DFT results

r2SCAN gives BiSn2CaLi6 [Immm, orthorhombic] a reflectance difference between polarizations at 633 nm of 12 points and a red-green coordinate a* minus yellow-blue coordinate b* of 45.